surface reaction Al(CH3)2Cl* + TiF4* → Al(CH3)2ClF* + TiF3* on the Al-terminated γ-TiAl(110) surface by rev-vdW-DF2 (remark: a much lower path may exist) -> Ti-F distance in the transition state (breaking bond) 2.27 Å, Al-F distance in the transition state (forming bond) 2.02 Å, magnitude of the transition state's imaginary frequency (rigid slab) 58 cm-1, net Bader charge on the adsorbate in the transition state -1.50 e, zero-point correction to the forward barrier 0.00 eV
TiF_ads → Ti_ads + F_ads on Al3Ti(110), Al-terminated by rev-vdW-DF2 -> Ti-F distance in the transition state (breaking bond) 3.08 Å, magnitude of the transition state's imaginary frequency (rigid slab) 156 cm-1, net Bader charge on the adsorbate in the transition state -0.41 e, zero-point correction to the forward barrier -0.02 eV